Crystal & Space group & Method & Theoretical E_g [eV] \\
\hline
Cl4 Hg5 S1 & P-1, triclinic & HSE06 hybrid DFT & 2.98 \\